First-principles data

Formula & Symmetry & Case & Theory & Remark & Result \\
\hline
Fe2Pd3Au(110) surface & P4/mmm & 3.9-Å-thick slab & DFT-LDA & - & density of states N(E) averaged over approximately E_F ± 0.2 eV 0.985 states/eV per atom; spin polarization near E_F -66.99 %; maximum spin magnetic moment on a single atom 3.253 Bohr magnetons \\
AuCuSnBi(11-20) surface & P3m1 & 6.5-Å-thick slab & DFT (PBEsol) & - & density of states N(E) averaged over approximately E_F ± 0.2 eV 0.505 states/eV per atom \\
BaNiCu2(11-20) surface & R-3m & 8.3-Å-thick slab & r2SCAN meta-GGA & - & density of states N(E) averaged over approximately E_F ± 0.2 eV 0.573 states/eV per atom \\
TaPtSe3Te & Cm & - & DFT-LDA & - & density of states N(E) averaged over approximately E_F ± 0.2 eV 0.558 states/eV per atom \\
ordered ZrIn0.5Al0.5(100) surface & I4/mmm & 4.3-Å-thick slab & HSE06 hybrid DFT & - & density of states N(E) averaged over approximately E_F ± 0.2 eV 1.256 states/eV per atom \\
InGaNSb & Pmn21 & - & GAM & - & density of states N(E) averaged over approximately E_F ± 0.2 eV 0.158 states/eV per atom \\
Hf2TaS4Se2 & C2/m & sheet, 4 layers & rVV10 & - & density of states N(E) averaged over approximately E_F ± 0.2 eV 0.360 states/eV per atom \\
In2GeSTe2(110) surface & I4mm & 8.9-Å-thick slab & DFT-LDA & doubtful: the cell's symmetry or starting geometry may have kept it from a lower structure & density of states N(E) averaged over approximately E_F ± 0.2 eV 0.376 states/eV per atom \\
CuHfP2(101) surface & P4/nmm & 9.9-Å-thick slab & optB88-vdW & - & density of states N(E) averaged over approximately E_F ± 0.2 eV 0.436 states/eV per atom \\
Ca2Zn3In(010) surface & Cm & 6.8-Å-thick slab & r2SCAN meta-GGA & - & density of states N(E) averaged over approximately E_F ± 0.2 eV 0.512 states/eV per atom \\
Rh8In(100) surface & I4/mmm & 8.1-Å-thick slab & WC & - & density of states N(E) averaged over approximately E_F ± 0.2 eV 1.810 states/eV per atom \\
Ta4In & I4/m & - & r2SCAN meta-GGA & - & density of states N(E) averaged over approximately E_F ± 0.2 eV 0.573 states/eV per atom \\